| Crystal | Space group | Theory | Result |
|---|---|---|---|
| Pb₂CuAs₃ | Cc, monoclinic | DFT (r2SCAN) | mean separation ⟨d⟩ between lead and its 4 closest neighbors 2.758 Å |
| PbAuAgO₂ | C2/c, monoclinic | DFT (r2SCAN) | mean separation ⟨d⟩ between lead and its 4 closest neighbors 2.362 Å |
| Ba2Mn4PbGe3 | Amm2 | DFT-PBEsol | mean separation ⟨d⟩ between lead and its 4 closest neighbors 2.653 Å |
| PbCuGeAs₃ | P1, triclinic | DFT (r2SCAN) | mean separation ⟨d⟩ between lead and its 4 closest neighbors 2.743 Å |
| PbAg₄SiS₆ | Cm, monoclinic | DFT (r2SCAN) | mean separation ⟨d⟩ between lead and its 4 closest neighbors 2.562 Å; mean separation ⟨d⟩ between silicon and its 4 closest neighbors 2.148 Å |